Calculated properties

Cleavage fracture on a (111) plane decorated with Ag_Rh substitutional defects in Rh in Fm-3m (4.0 Ag per nm² or 1 per 4 primitive cells of the plane, neutral cell, cut between atomic planes 2.19 Å apart, with Ag on the relaxed surface after cleaving) was studied in r2SCAN (remark: r2SCAN probably overstates the clean faces' magnetism), where its work function φ (of the face with Ag) equals 5.0 eV.
Within r2SCAN+rVV10 on rescaled PBEsol geometries, the (5 5 7) surface plane of Ni in Fm-3m (unreconstructed, vicinal to (111)) (remark: not checked against measurements) is found to have a work function φ of 4.8 eV. Experimentally, Ni (Fm-3m) has a work function of 5.01 eV (outgassed surface, photoelectric threshold).
Within PBEsol, the (4-1-30) surface plane of Co in P6_3/mmc (unreconstructed, terrace ending in a close pair of planes, vicinal to (10-10), second lowest-energy edge termination in PBEsol, whose least coordinated atom is Co with 5 neighbours) (remark: not checked against measurements) is found to have a work function φ of 4.5 eV. When Co (phase not stated) is measured, the work function is 5 eV (clean surface in vacuum).